formula  symmetry  case  method  remark  result  measured
ordered Sn0.6Si0.3Ge0.1  R3m  under 6 GPa pressure  N12  -  lowest optical phonon at the zone centre (negative if imaginary) 25.28 cm⁻¹  -
strontium nickel copper antimonide (Sr2NiCuSb2)  P-6m2  -  HSE  -  lowest optical phonon at the zone centre (negative if imaginary) 61.43 cm⁻¹  -
ordered In0.5Ga0.5F3  R-3  -  GGA-PBEsol  -  density 4.671 g/cm³; mean distance to the nearest neighbour 1.921 Å; lattice constant a 5.166 Å; lattice constant c 13.78 Å; mean distance from Ga to its 6 nearest neighbours 1.899 Å; mean distance from In to its 6 nearest neighbours 2.075 Å  -
Cd2HgZnSe3S  Pmm2  -1.2% biaxial strain in the (001) plane  Stillinger-Weber (force field)  without LO-TO splitting  top optical phonon 425 cm-1  -
WRu2Ni intermetallic  P4/mmm  under uniaxial strain of +1% in the [001] direction  r²SCAN  -  mean transverse strain -0.388 %  -
sodium lithium tin oxide (Na2Li2SnO4)  C2/m  under uniaxial strain of +3% in the [100] direction  HSE  -  calculated smallest direct gap 3.777 eV  -
potassium sodium zinc fluoride (K2NaZnF6)  Fm-3m  -  SevenNet-0 (machine-learned potential)  -  volume 15.1 Å³/atom  -
Y4RuAg3 intermetallic  P4/mmm  -  PBEsol+DMFT  -  largest lasting moment of a d shell in the paramagnet 0.035 μB; largest instantaneous moment of a d shell 1.454 μB; mass enhancement of the quasiparticles 1.017  -
Ru2NiGa intermetallic  P4/mmm  -  HSE  -  volume 12.6 Å³/atom  -
LuIn6GaN8  P3m1  -  HSE  -  calculated band gap 1.13 eV  -
beta-gallium nitride  -  -  vdW-DF3-opt2  -  energy of formation -0.61 eV/atom  GaN (P63mc): formation enthalpy -37.7 kcal/mol, or -0.817 eV/atom (standard heat of formation extracted from N2 equilibrium pressure curve, equilibrium N2 pressure)
ordered Sc0.5In0.5N  P2/m  -  r2SCAN+rVV10  doubtful: it includes the strain energy of another functional's geometry  energy of formation -1.13 eV/atom  -